Calculated properties

Crystal  System  Theory  Maximum restoring force on the O atom [eV/Å]  Displacement of O along the outward surface normal at the maximum restoring force [angstrom]  Polar ejection angle θ as the O clears the surface [degrees]  Lateral kinetic energy of the O atom as it clears the surface [eV]  Substrate kinetic energy as the oxygen atom escapes from the surface [eV]  Maximum displacement magnitude among slab atoms when the O recoil has just cleared the surface [angstrom]
α-cristobalite SiO2(101) with 4.9 Si-H per nm²  recoil ejection of O from the surface, kick along the outward normal to the O atom, which has 2 O-Si bonds to the surface and lies 1.34 Å below the highest atom, 1.63 nm² cell at 0 K, one trajectory after a recoil of 12.53 eV  r2SCAN molecular dynamics  7.25  0.98  52  0.39  2.08  0.80
W(110), with half a layer of O in threefold hollows (2×1)  recoil ejection of O from the surface, kick along the outward normal to the O atom, which has 3 O-W bonds to the surface and is outermost, 1.13 nm² cell at 0 K, one trajectory after a recoil of 7.778 eV  r2SCAN molecular dynamics  5.63  0.71  12  0.02  0.17  0.13